Calculated properties

Calculations on tetragonal PtIrNiTa (I-4m2) with r2SCAN yield a dNN(Ni–Ir) of 2.71 Å, a dNN(Ta–Ir) of 2.71 Å and a dNN(Ta–Pt) of 2.71 Å.

Calculations on orthorhombic Pt2Ba7Na3 (Cmmm) with r2SCAN yield an electronic density of states N(EF) with SO coupling of 0.71 per eV per atom.

Calculations on tetragonal SnIn2NiTe (P4/mmm) with r2SCAN+rVV10 yield a centre of gravity of the occupied Sn 5s states with respect to the Fermi energy of -6.96 eV, a number of electrons in occupied 5p states per Sn atom of 2.2, a centre of gravity of the occupied Sn 5p states with respect to the Fermi energy of -3.35 eV, a number of electrons in occupied 5s states per Te atom of 1.8, a centre of gravity of the occupied Te 5s states with respect to the Fermi energy of -10.65 eV and a number of electrons in occupied 5p states per Te atom of 4.4.

With r2SCAN+U, we obtain for orthorhombic PdCoAgO4 (Imma) a ΔE(VB1–VB2) of 0.07 eV.

With HSE06, we obtain for triclinic Cu2Li2Br5 (P-1) a calculated Eg of 0.71 eV.

Calculations on orthorhombic CaAgNa2Br5 (Cmc21) with r2SCAN+rVV10 yield an atomic volume of 29.1 Å³/atom.

Calculations on monoclinic Ba2GeSe5 (P21/c) with r2SCAN+rVV10 shifted to the HSE06 gap yield a refractive index at 589 nm nearly normal to the ab plane of 2.65, a refractive index for 589 nm light polarised parallel to the b-axis of 2.89 and a n (λ = 589 nm, E at 8° to a) of 2.96.

Calculations on orthorhombic PdZnCsF6 (Imma) with r2SCAN yield an E above hull of 15 meV per atom, a crystal binding energy relative to isolated atoms of 3.54 eV per atom and a theoretical density of 4.71 g cm⁻³.

With r2SCAN, we obtain for Ni2CuGa2 (P4/mbm) a 3d-projected local density of states at the Fermi level per eV per nickel atom of 0.59, a 3d-projected local density of states at the Fermi level per eV per copper atom of 0.076, a 4s-projected local density of states at the Fermi level per eV per gallium atom of 0.035 and a 4p-projected local density of states at the Fermi level per eV per gallium atom of 0.28.

Calculations on triclinic AuGe12Si16P3 (P1) with r2SCAN yield an E above hull of 72 meV per atom, a crystal binding energy relative to isolated atoms of 4.19 eV per atom, a theoretical density of 3.99 g cm⁻³ and an E_form (SOC) of 0.025 eV per atom.

With r2SCAN, we obtain for tetragonal AgIr3Sr2Sb4 (P-4m2) a ρλ product along the least favorable axis of 43.1 ×10⁻¹⁶ Ω m².

Calculations on hexagonal SnTi4SbN2 (P-6m2) with r2SCAN yield an electronic DOS at the Fermi energy of 0.63 per eV per atom.

Calculations on orthorhombic Cu5Pd6Ge (Immm) with r2SCAN yield an unscreened free-electron (Drude) plasma energy of 4.96 eV, a minimum Drude plasma frequency over polarization directions of 4.84 eV, a plasmonic quality factor −ε1/ε2 at 633 nm of 0.55, a percentage of solar radiation absorbed by an opaque slab of 36 %, a visible light transmission (VLT) through a 10 nm film of 29 % and a hyperbolic bandwidth of 0.00 eV.

Calculations on CuVO4 (Imma) with r2SCAN+rVV10 yield a G of 49.5 GPa, a Young's modulus of 129 GPa, a ν of 0.30, a theoretical density of 4.67 g cm⁻³, an incompressibility K of 74.7 GPa and a universal anisotropy index (5G_V/GR + KV/KR − 6) of 9.7.

Calculations on orthorhombic InAg5La6 (Cmmm) with r2SCAN yield a number of electrons in occupied 5s states per In atom of 1.2, a centre of gravity of the occupied In 5s states with respect to the Fermi energy of -5.45 eV, a number of electrons in occupied 5p states per In atom of 2.2 and a centre of gravity of the occupied In 5p states with respect to the Fermi energy of -1.45 eV.

Calculations on Ti2Ta3Rh (C2/m) with r2SCAN yield a plasma energy ħω_p of 3.79 eV, a square root of the mean-square Fermi velocity of 3.10 ×10⁵ m/s, a bulk resistivity × electron mean free path of 11.5 ×10⁻¹⁶ Ω m², a ħω_p,min of 2.59 eV, a largest principal plasma frequency of 5.10 eV and a ρλ product along the best axis of 6.59 ×10⁻¹⁶ Ω m².